r2SCAN meta-GGA run on K₂Ag₂GeS₄ [Fddd, no. 70] finished: net magnetization = 0.00 μ_B/atom
r2SCAN meta-GGA run on intermetallic Mg₂Ag [I4/mmm, no. 139] finished: calculated density = 4.48 g/cm^3, atomization energy per atom = 2.25 eV per atom, N(EF) = 0.25 per eV per atom